Relaxed structures from a DFT study of the reaction Zn(C2H5)2* → Zn(C2H5)* + C2H5* on Mo(110) precovered with 8.0 Cl per nm²

They can include metastable forms and reference structures, such as a clean host or a free molecule. Learned potentials proposed many of the starting structures, and made any amorphous part.

A slab (Cl9Mo64), relaxed in rev-vdW-DF2 with the first 32 atoms held:
73
Lattice="10.9074 0 0 -3.6358 10.2836 0 0 0 25" pbc="T T F"
Mo 0 0 6
Mo 2.727 0 6
Mo 5.454 0 6
Mo 8.181 0 6
Mo -0.909 2.571 6
Mo 1.818 2.571 6
Mo 4.545 2.571 6
Mo 7.272 2.571 6
Mo -1.818 5.142 6
Mo 0.909 5.142 6
Mo 3.636 5.142 6
Mo 6.363 5.142 6
Mo -2.727 7.713 6
Mo 0 7.713 6
Mo 2.727 7.713 6
Mo 5.454 7.713 6
Mo 0.909 1.285 8.226
Mo 3.636 1.285 8.226
Mo 6.363 1.285 8.226
Mo 9.089 1.285 8.226
Mo 0 3.856 8.226
Mo 2.727 3.856 8.226
Mo 5.454 3.856 8.226
Mo 8.181 3.856 8.226
Mo -0.909 6.427 8.226
Mo 1.818 6.427 8.226
Mo 4.545 6.427 8.226
Mo 7.272 6.427 8.226
Mo -1.818 8.998 8.226
Mo 0.909 8.998 8.226
Mo 3.636 8.998 8.226
Mo 6.363 8.998 8.226
Mo 7.274 2.569 10.446
Mo 0.903 5.135 10.436
Mo -1.822 5.16 10.432
Mo -2.715 7.711 10.446
Mo 2.732 7.722 10.435
Mo -0.903 10.274 10.445
Mo 1.8 10.281 10.432
Mo 8.172 0.015 10.461
Mo 10.886 0.015 10.487
Mo 1.821 2.575 10.5
Mo 4.532 2.577 10.456
Mo 9.981 2.574 10.461
Mo 3.638 5.14 10.534
Mo 6.352 5.151 10.455
Mo -0.005 7.716 10.472
Mo 5.451 7.709 10.5
Mo 6.404 1.314 12.548
Mo 8.168 3.809 12.549
Mo 0.953 1.221 12.57
Mo -0.894 6.372 12.571
Mo 1.752 6.477 12.642
Mo 0.967 9.002 12.57
Mo 6.437 8.978 12.57
Mo 3.631 1.296 12.68
Mo 2.686 3.848 12.655
Mo -0.109 3.866 12.655
Mo 5.431 3.874 12.693
Mo 7.261 6.426 12.68
Mo 4.538 6.469 12.656
Mo -1.888 9.05 12.708
Mo 3.588 9.095 12.655
Mo 9.059 1.308 12.915
Cl -0.101 2.036 14.619
Cl 7.497 2.412 14.605
Cl 3.949 2.897 14.606
Cl 1.313 4.854 14.551
Cl 5.855 5.596 14.607
Cl -2.044 7.158 14.587
Cl 3.133 7.429 14.556
Cl 5.316 9.701 14.617
Cl -0.157 9.824 14.587
